Simulation summary

| compound | case | method | e²qQ/h of ²⁷Al [MHz] | site spin magnetisation (Voronoi-cell integration) [electrons] |
|---|---|---|---|---|
| AlN | B–O defect pair (B_Al–O_N), charge 0, spin 1/2, about Cs symmetry, nucleus: Al with 4 N at 1.89 to 1.92 Å, 3.11 Å from the atom with the most spin, mean of 2 alike | DD-PBE0 on HSE06 geometries | 1.86 | 0.013 |